DFT results

Crystal & Space group & Case & Functional & Remark & Defect level E(+1/0) − Ev, hydrostatic strain with ΔV/V₀ = -1.5% [eV] & Defect level E(+1/0) − Ev, hydrostatic strain with ΔV/V₀ = +1.5% [eV] & ε(+1/0) − E_VBM at -2% (001) biaxial strain, lowest-energy orientation [eV] & ε(+1/0) − E_VBM at +2% (001) biaxial strain, lowest-energy orientation [eV] & Thermodynamic transition level (+1/0) relative to the valence band maximum, uniaxial stress along [110] giving -1% strain, energetically preferred orientation [eV] & Thermodynamic transition level (+1/0) relative to the valence band maximum, uniaxial stress along [110] giving +1% strain, energetically preferred orientation [eV] \\
\hline
zinc-blende InP & F-43m & Pd on In's site, in its lowest form at each charge & HSE06 hybrid DFT & the same atoms are lower as another defect; the spin is unsure & 0.085 & 0.083 & 0.082 & 0.075 & 0.079 & 0.081 \\